DFT results

We ran DFT (r2SCAN) on Sr3Fe2RhO9 (#123) and found that its ⟨μ_spin(Fe)⟩ including induced moments is 4.82 μB.

When K2TlNpBr6 (#14) is calculated with r²SCAN+rVV10, the nearest-neighbour Np–Br distance is 2.89 angstrom, the nearest-neighbour Tl–Br distance is 3.23 angstrom and the nearest-neighbour K–Br distance is 3.24 angstrom.

When Na2PbTeSe (Cmcm) is calculated with r²SCAN shifted to the HSE06 gap + SOC, the static refractive index n(0) is 3.01, the clamped-ion dielectric permittivity ε(∞) is 9.04, the n(589 nm) is 3.64, the zero-frequency electronic birefringence Δn(0) is 0.805, the birefringence value (Δn) at λ = 589 nm is 1.269 and the energy at which direct absorption first reaches 1 per micrometre is 1.00 eV.

We ran r²SCAN+rVV10 on CuPtTe4 (#10) and found that its EFG Vzz (Cu) is -0.83 ×10²¹ V/m², its asymmetry parameter of the electric field gradient at Cu is 0.55, its magnitude of CQ(Cu) is 4.43 MHz and its max. NQR freq. (Cu) is 2.32 MHz.

We ran r²SCAN + SOC on Ba3Ga2Sb4 (#15) and found that its spin splitting of the valence band is 0.00 meV, its VB spin-splitting coefficient α is 0.00 eV Å, its spin-orbit-induced spin splitting in the conduction band is 0.00 meV and its spin-splitting parameter α of the conduction band is 0.00 eV Å.

When La2Sn3 (P4/mbm) is calculated with DFT (r2SCAN), the ε2 at 3 eV excluding the intraband (Drude) term is 14 and the ε2 at 5 eV excluding the intraband (Drude) term is 7.1.

When Ti3WIr2 (Cmmm) is calculated with DFT (r2SCAN), the ΔHf is -0.7 eV per atom.

We ran DFT (r2SCAN) on La2Pt4ZnSi3 (#115) and found that its mean Bader charge on lanthanum atoms is 1.65 e, its mean Bader charge on platinum atoms is -1.42 e, its mean Bader charge on zinc atoms is 0.39 e and its mean Bader charge on silicon atoms is 0.66 e.

We ran DFT (r2SCAN) on Ag2In (C2/c) and found that its Ag–Ag nearest-neighbor distance is 2.93 angstrom and its nearest-neighbour Ag–In distance is 2.93 angstrom.

We ran DFT (r2SCAN) on Cs3(SeO4)F (#140) and found that its ΔHf is -1.9 eV per atom.

We ran r²SCAN+rVV10 on C10H19NO6 (#1) and found that its average QTAIM atomic volume of C is 6.6 Å^3, its average QTAIM atomic volume of H is 5.4 Å^3, its average QTAIM atomic volume of O is 14.8 Å^3 and its average QTAIM atomic volume of N is 10.8 Å^3.

When trigonal DyH3 is calculated with GW (G₀W₀@HSE06) (remark: 4f levels left out), the calculated smallest direct gap is 1.07 eV, the Z factor at the valence band edge is 0.80 and the Z_CBM is 0.82.

When the 193Ir Mössbauer resonance in BaSr2IrO5 (#71) is calculated with DFT (r2SCAN), the Ir IS vs. Ir metal is -1.06 mm/s.

We ran r²SCAN+rVV10 on C2H12F6N2Si (#58) and found that its energy separation between the two highest valence bands is 0.00 eV.

When AgMgCo2F8 (Amm2) is calculated with r²SCAN+U, the largest local spin moment inside an integration sphere is 2.69 μB.

When Sc2Mg2AgAu2Zn (P-4m2) is calculated with DFT (r2SCAN), the Sc 3d PDOS per atom integrated over occupied states is 2.2, the Sc 3d-band center vs. EF (occupied states) is -1.97 eV, the Ag 4d PDOS per atom integrated over occupied states is 9.8, the Ag 4d-band center vs. EF (occupied states) is -5.38 eV, the Au 5d PDOS per atom integrated over occupied states is 9.7 and the Au 5d-band center vs. EF (occupied states) is -5.10 eV.

We ran DFT (r2SCAN) on BaIr2O6 (R3) and found that its O spin moment magnitude (with SOC) is 0.05 μB.

When LaAgAl2Si (#44) is calculated with DFT (r2SCAN), the Drude plasma frequency is 2.80 eV, the root mean square (RMS) electron velocity on the Fermi surface is 4.66 ×10⁵ m/s, the λ × ρ0 is 31.7 ×10⁻¹⁶ Ω m², the minimum plasma energy ħω_p is 2.66 eV, the plasma frequency along the direction where it is highest is 2.89 eV and the resistivity scaling figure of merit ρλ for the best axis is 30.0 ×10⁻¹⁶ Ω m².

When Cr3Ni3Rh2 (Immm) is calculated with DFT (r2SCAN), the shear modulus is 105 GPa, the modulus of elasticity in tension is 264 GPa, the Poisson coefficient is 0.26, the mass per unit volume is 9.08 g/cm³, the bulk modulus is 180 GPa and the universal anisotropy index A^U is 0.87.

When Ca2Ga2GeO7 (P21) is calculated with DFT (r2SCAN), the conduction-band density-of-states effective mass is 0.41 mₑ, the electron effective density of states (Nc) at room temperature is 6.5e+18 cm⁻³, the energy distance from the lowest conduction band to the next is 2.21 eV, the hole effective mass mh* is 6.8 mₑ, the hole density-of-states effective mass is 5.9 mₑ and the VB effective density of states at room temperature is 3.6e+20 cm⁻³.

When Sc3CSe2 (#12) is calculated with DFT (r2SCAN), the spectral extent of optical hyperbolicity is 0.28 eV and the average interband ε₂ between 800 and 2500 nm is 1.4.

When ZrTi4Fe5 (P4/mmm) is calculated with DFT (r2SCAN), the net magnetization is 0.3 μB/atom.

When LaCr4C4 (#87) is calculated with DFT (r2SCAN), the DOS(EF) is 0.43 per eV per atom.

We ran DFT (r2SCAN) on LaPd2O4 (#88) and found that its net magnetization is 0.1 μB/atom.

When Y3RhIr2 (#65) is calculated with DFT (r2SCAN), the Drude plasma frequency is 3.52 eV, the root mean square (RMS) electron velocity on the Fermi surface is 5.16 ×10⁵ m/s, the λ × ρ0 is 22.7 ×10⁻¹⁶ Ω m², the minimum plasma energy ħω_p is 2.91 eV, the plasma frequency along the direction where it is highest is 3.81 eV and the resistivity scaling figure of merit ρλ for the best axis is 19.8 ×10⁻¹⁶ Ω m².

We ran DFT (r2SCAN) on LaYAg2 (#123) and found that its Ag 4d PDOS per atom integrated over occupied states is 9.7 and its Ag 4d-band center vs. EF (occupied states) is -5.13 eV.

When Tl2Cu(SO4)2·6H2O (#14) is calculated with r²SCAN+U, the EFG Vzz (S) is -0.82 ×10²¹ V/m², the asymmetry parameter of the electric field gradient at S is 0.87, the magnitude of CQ(S) is 1.37 MHz and the max. NQR freq. (S) is 0.769 MHz.

When NaTl2VBr6 (#148) is calculated with r²SCAN+U+rVV10 shifted to the HSE06 gap, the calculated absorption edge offset above Eg is 0.25 eV, the energy at which direct absorption first reaches 10 per micrometre is 4.35 eV, the direct absorption coefficient at 589 nm is 0.00 per μm and the ideal solar conversion efficiency of a 0.5 micron thick PV cell without phonon-assisted absorption is 9.3 %.

We ran r²SCAN+U on CaFeSi2O6 (#2) and found that its conduction-band density-of-states effective mass is 0.32 mₑ, its electron effective density of states (Nc) at room temperature is 4.4e+18 cm⁻³, its E(next same-spin CB) − E(lowest CB) is 2.07 eV, its separation between the spin-up and spin-down conduction band minima is 0.12 eV, its hole density-of-states effective mass is 19 mₑ and its VB effective density of states at room temperature is 2.1e+21 cm⁻³.

When TlPtIO6 (#149) is calculated with DFT (r2SCAN), the EFG Vzz (O) is -15.3 ×10²¹ V/m², the asymmetry parameter of the electric field gradient at O is 0.66, the magnitude of CQ(O) is 9.49 MHz and the max. NQR freq. (O) is 2.66 MHz.

When BaCu3Al2 (#63) is calculated with DFT (r2SCAN), the Drude plasma frequency is 3.35 eV, the root mean square (RMS) electron velocity on the Fermi surface is 4.27 ×10⁵ m/s, the λ × ρ0 is 20.5 ×10⁻¹⁶ Ω m², the minimum plasma energy ħω_p is 2.85 eV, the plasma frequency along the direction where it is highest is 3.93 eV and the resistivity scaling figure of merit ρλ for the best axis is 16.1 ×10⁻¹⁶ Ω m².

We ran DFT (r2SCAN) on MnNi2Cu (#119) and found that its V/N is 11 Å3/atom.